Computed values

Compound  Symmetry  Functional  Result  observed
lanthanum cobalt boride LaCo₄B  P6/mmm  DFT-r2SCAN  average volume per atom 13.0 A^3/atom  -
Mn3SiC  R-3m  DFT-r2SCAN  shear modulus of elasticity 70 GPa; modulus of elasticity in tension 169 GPa  -
CePdSn  Pnma  DFT-r2SCAN  shear modulus of elasticity 33 GPa; modulus of elasticity in tension 86.2 GPa  -
CoBe  Pm-3m  revTPSS  ρ 6.68 g/cc; Fermi-level density of states 0.86 per eV per atom  density 6.307 g/cm³ (X-ray density)